Simulation summary

DFT-PBEsol predicts that monoclinic Ag3In2BiO6 (010) (space group C2/m, no. 12) (5.1 Å film) has an electron affinity (EA) of 3.76 eV.
HSE06@PBE gives trigonal ordered In0.25Ga0.75P (11-20) (space group P3m1, no. 156) (4.0 Å film) an electron affinity (EA) of 3.53 eV.